Calculated properties

crystal, space group, case, theory, remark, calculated band gap [eV]
W4MoSi10 (1 0 0) surface, C2/m, 8.3 Å film, r2SCAN meta-GGA, -, 0.00
Au4Cu2Zn3 (0 1 0) surface, C2/m, 3.8 Å film, DFT-LDA, -, 0.00
Ba2ScO4 (1 0 0) surface, I4/mmm, 10.3 Å film, HSE06 hybrid DFT, -, 0.00
CdHg2Zn2Se5 (0 1 0) surface, Imm2, 8.3 Å film, HISS, -, 2.00
Pb4Se3Te (1 0 0) surface, Imm2, 15.5 Å film, rMS-RPBEl, -, 0.45
BaPd2Au, R-3m, -, LDA (VWN), -, 0.00
CdZn2S3 (10-10) surface, P31m, 5.8 Å film, BLYP+D3, -, 2.45
Ba2GaSnAs, P21/m, -, MS0, -, 0.00
americium trichloride (AmCl3), P63/m, "(0001) surface, 4.1 Å film", HSE06 hybrid DFT, doubtful, 2.66
Y6TaNbO14, C2, -, OFR2, -, 3.18
KReCl4F2, I4/mmm, -, r2SCAN meta-GGA, -, 0.00
Ba3Au, -, "slab cut parallel to the (11-20) plane, about 14 Å thick", HSE06 hybrid DFT, -, 0.00
RuCoNi2, R-3m, -, DFT (PBEsol), -, 0.00
Ba2PdPH, P21/m, "(010) surface, 8.8 Å film", DFT-LDA, -, 0.91
Ti3In, Fm-3m, "(110) surface, 9.3 Å film", DFT (PBEsol), -, 0.00
V3Ru2Ga2, R-3m, -, TM, -, 0.00